- gamma-InSe (R3m), sheared by +1.12% between the [1-100] and [11-20] axes: r²SCAN+D3(BJ) strain-induced change in total energy 0.276 meV per atom, τ 0.268 GPa
- ordered Rb2S0.5Se0.5 (P4/mmm), -0.5% biaxial strain parallel to (001): vdW-DF-cx strain-induced change in total energy 0.248 meV per atom, mean biaxial stress (tension positive) -0.202 GPa